First-principles data

B₆Tb in Pm3̄m
functional: PBEsol+SOC
average DOS within approximately ±0.2 eV of the Fermi level: 0.948 states/eV per atom
maximum spin magnetic moment on a single atom: 5.470 μ_B
max. abs. orbital moment on a single atom: 2.047 μ_B

Bi₂NTi₆ in P3̄m1, neutral Hᵢ, vs. pure elements, 27 atoms/cell
functional: r²SCAN
ΔEf: -0.79 eV

Br₂PtSe₂ in C2/m, nanosheet, 2 ML
functional: HSE06+D3
theoretical band-gap energy: 1.29 eV

Al₂BaGe₂La in P3̄m1, (112̄0) face, 6.4 Å thick
functional: PET-OMAD-S (machine-learned potential)
surface energy per unit area: 0.82 J/m^2

AlCNbZr in P3̄m1, Sn_{Al}, 1 in every 8 substituted
functional: PET-MAD-S 1.6 (machine-learned potential)
substitution energy E_sub: -0.30 eV

Ag₄CuMg₅ in P4/mmm
functional: SG4
remark: doubtful: it includes the strain energy of another functional's geometry
E_form: -0.19 eV atom⁻¹

HfPd6In in P4/mmm
functional: HSE
mean atomic volume: 15.9 Å³/atom

As₄Si₂Sr₃ in C2/c, (001) face, 6.2 Å thick
functional: HSE
theoretical min. direct gap: 1.780 eV

Mg₇Sb in P6̄m2, neutral V_{Mg} (site 1 of 3), 48-atom simulation cell, Mg-rich chemical potentials
functional: SevenNet-0 (machine-learned potential)
ΔEf: 0.57 eV

RuPt6Pd in P4/mmm, neutral Pd vacancy, 32-atom cell
functional: r²SCAN
average outward displacement of the defect's nearest neighbors: -0.058 angstrom
largest displacement magnitude among host-lattice atoms: 0.074 angstrom

NbCo5Al4 in P4/mmm, Cu substituting for Co (site 2 of 3), 1 in 20
functional: MS1
average DOS within approximately ±0.4 eV of the Fermi level: 0.367 states/eV per atom

Al₂AsBP₂ in P3m1, (112̄0) face, 3.7 Å thick
functional: GGA-PBEsol
surface energy per unit area: 0.71 J/m^2

Ge₄Pd₃ in R3̄m, Cd_{Pd} (next to 7 Ge and 1 Pd), 1 in every 12 substituted
functional: BEEF-vdW
average DOS within approximately ±0.4 eV of the Fermi level: 0.404 states/eV per atom

AgCrSe₃Sn in Cmcm, (110) face, 10.8 Å thick
functional: r²SCAN
net magnetic moment μ: 0.50 μ_B/atom

AgAl₄Au₃S₂Te₆ in P1
functional: PET-OMAD-S+D3(BJ) (machine-learned potential)
mean atomic volume: 25.4 Å³/atom

LiRbSTeZn in C222₁
functional: GGA-PBEsol
remark: doubtful: it relaxed to a cell whose proportions differ from the given one's by over 8%
mean atomic volume: 25.3 Å³/atom